crystal	space group	system	method	remark	result
gas-phase dissociation TiF2(NMe2)2⁻ → TiF2(NMe2)⁻ + NMe2	-	-	ωB97M-V//ωB97X-D3(BJ)	not checked against measurements; a ground state's spin is unsure	D(0 K) 3.42 eV
In-Ga-O in the amorphous phase (In:Ga at. ratio 3:1)	-	O atom (bonded to 2 In and 1 Ga; 3.05 Å from the defect) at an O vacancy holding one H (charge +1; as H on metal; the missing O was bonded to 3 In and 1 Ga; nearest metals Ga at 1.8 Å, In at 2.3 Å, In at 2.4 Å, In at 2.8 Å and In at 3.7 Å)	DFT (r2SCAN)	not checked against measurements; a learned potential made the glass; without the cell's charged background, about 0.2 eV higher per unit of positive charge; with the core hole its sign may differ	initial-state O 1s core-level shift (CLS) from the mean O binding energy in the defect-free film 0.12 eV; ΔE_B(O 1s, initial state) with respect to the same site in the defect-free cell -0.03 eV
gallium(III) phosphide	F-43m	substitutional Mn on the Ga site at the (111) intrinsic stacking fault, charge state -1, relative to its bulk site on the lower-energy side of the polar fault	r²SCAN (VASP)	not checked against measurements; uncertain by about 0.005 eV from the potential step across the fault	segregation energy in a hexagonally stacked layer 0.4 Å from the fault centre towards the cation face -0.026 eV; site energy at 2.8 Å from the fault center toward the anion face (hexagonal stacking) -0.022 eV; E_site at d = 3.6 Å from the fault center (cation-face side, cubic layer) 0.000 eV; segregation energy E_seg (negative if favorable) in locally cubic stacking, 5.9 Å from the fault center on the anion-face side 0.004 eV; E_site at d = 9.9 Å from the fault center (cation-face side, cubic layer) -0.001 eV
gas-phase reaction Ti(N(CH3)2)4 → Ti(CH3NCH2)(N(CH3)2)2 + HN(CH3)2	-	-	RPBE//PBE0-D3(BJ)	the same calculation in ωB97M-V missed its lab check on main-group barriers; the saddle lies below the separated products	activation enthalpy of an individual reaction step at 298 K 136.9 kJ mol⁻¹
ion-pair production in the gas phase (e + WF5(SH) → WF4(SH)⁺ + F⁻ + e)	-	-	r²SCAN-D4//ωB97X-D3(BJ)	not checked against measurements	thermochemical threshold E_th(0 K) 9.78 eV
gaseous MgO	-	name: magnesium monoxide	binary-encounter-Bethe (BEB) theory on Hartree-Fock orbitals with an ωB97M-V threshold	not checked against measurements; spin-contaminated	electron-impact ionisation rate coefficient for Maxwellian electrons at kT = 2 eV 5.9e-16 m³/s; electron-impact ionisation rate coefficient for Maxwellian electrons at kT = 3 eV 2.9e-15 m³/s; electron-impact ionisation rate coefficient for Maxwellian electrons at kT = 5 eV 1.2e-14 m³/s; electron-impact ionisation rate coefficient for Maxwellian electrons at kT = 10 eV 4.4e-14 m³/s
the reaction SiBr3Cl* → SiBr2Cl* + Br* on Si-terminated tetragonal WSi2(112)	-	-	rev-vdW-DF2	this method missed its lab check	activation energy (E_a) relative to the adsorbed reactant state 0.34 eV; apparent activation energy relative to the gas-phase reactant -0.18 eV
tantalum disilicide	P6222	Ti on the Si site (Ti_Si)	r²SCAN + defect scattering theory	not checked against measurements	isotropic average of the dilute-limit defect resistivity per at.% 42.0 μΩ cm per at.%; a-axis residual resistivity per atomic percent in the dilute limit 48.4 μΩ cm per at.%; out-of-plane (c-axis) residual resistivity per at.%, dilute limit 29.2 μΩ cm per at.%
gaseous Si(SiH3)Cl2	-	name: dichloro(silyl)silicon	ωB97M-V//ωB97X-D3(BJ)	-	cation relaxation energy (E_relaxed − E_neutral geometry) -0.98 eV; ΔE for anion relaxation from the neutral equilibrium structure -0.82 eV
β-Si3N4(0001) passivated by 6.0 NH2 and 6.0 NH per nm²	-	etch step (*N)2SiF2 + HF(g) + NH3(g) → (*N)SiF3 + *NH + NH3(g) (HF breaking the Si-N back bond, with NH3 as the proton's relay; once the site has reacted with 1 HF; the site also has a dative bond to *NH2), simulation cell with a 1.50 nm² cross-section parallel to the surface	transition-state theory on HSE06-D3(BJ)//r²SCAN+rVV10	r2SCAN+rVV10 missed its lab check on barriers	log10 of the unimolecular rate constant in s⁻¹ at 25 °C, adsorbed state to transition state -15.2; log10 of the unimolecular rate constant in s⁻¹ at 250 °C, adsorbed state to transition state -3.4; log10 of the unimolecular rate constant in s⁻¹ at 600 °C, adsorbed state to transition state 2.8
β-Ga2O3	C2/m	Ce on Ga's site, on the 4i site with 6 O neighbours at a mean 2.00 Å	hybrid DFT (HSE06)	not checked against measurements	ZPL for capture of a valence-band hole (initial charge state 0) 3.26 eV; reorganisation energy λ for hole capture by a centre of charge 0 1.09 eV; average phonon energy for hole capture in charge state 0 73 meV; lower-bound Huang-Rhys factor for capture of a hole by the defect with charge 0 15.1; classical energy barrier for hole capture by multiphonon emission at charge 0 1.08 eV; peak emission energy E_em for hole capture at charge 0 (if radiative) 2.17 eV
bare Ru(0001)	-	N atom (in C6H18N3Si; bonded to 2 C and Si) of reacted SiH(NMe2)3 (split into C6H18N3Si (on Ru) and H (on Ru)), coverage 0.99 per nm²	r²SCAN+rVV10	other products may be lower	r(N-C) 1.45 Å; r(N-Si) 1.73 Å; z − z(top heavy atom of the adsorbate-free surface) 3.6 Å